formula; system; functional; average distance between Mo and the ligand's coordinating O [Å]; ⟨r(Mo–O_oxo)⟩ [Å]; mean molybdenum–oxygen distance for inner-sphere water ligands [Å]; H-bond count with outer waters (solute as donor); number of hydrogen bonds accepted from outer-sphere water molecules
[MoO3(H3SiO4)2(H2O)]²⁻ in aqueous solution; "octahedral, singlet, ligand bound by 2 O, protonated at O ×6; ligand, in any protonation state: silicate"; B3LYP-D4/C-PCM with 12 explicit outer waters; 2.118; 1.760; 2.492; 4; 8